Computed values

[rev-vdW-DF2] OH adsorbed on Ir(111) already carrying 5.8 CH3C adsorbates per square nanometre, surface cell area 1.03 nm²: nearest-neighbour O_ads–Ir_surf distance = 2.03 Å, oxygen–hydrogen bond length in the adsorbate = 0.98 Å